Simulation summary

nickel monosilicide (#62), freestanding (001) thin film (t = 0.84 nm), 12 atomic layers, both faces Si-terminated and cut 0.59 Å above the next Ni layer, with 5.9 H atoms/nm² adsorbed in an ordered layer on the top face, 300 K, current along [100] by RPBE on rescaled r²SCAN geometries (remark: not checked against measurements) => ballistic Landauer conductance per unit width at μ − EF = -0.2 eV 3.77 G₀/nm, ballistic Landauer conductance per unit width at μ − EF = -0.1 eV 4.51 G₀/nm, ballistic Landauer conductance per unit width at μ − EF = +0.1 eV 3.32 G₀/nm, ballistic Landauer conductance per unit width at μ − EF = +0.2 eV 3.46 G₀/nm
unsupported (-101) nanosheet comprising 8 cationic layers of m-HfO2 (P21/c), with 3 × (O replaced by NH) on each face per 35 Å² cell by r²SCAN on r²SCAN+rVV10 geometries (remark: not checked against measurements; sensitive to the arrangement of H) => vacuum-level difference ΔE_vac between the two sides (absolute value) 0.01 eV